We ran HSE06 on cesium lanthanum indium chloride (CsLaIn₂Cl₆) in R3, rhombohedral and found that its electron band mass is 1.16 m_e.
When barium calcium bismuth bromide (BaCaBiBr) in R3̄m, rhombohedral (-4.5% [11̄00] uniaxial strain) is calculated with LDA (VWN), the electron band mass is 0.20 m_e.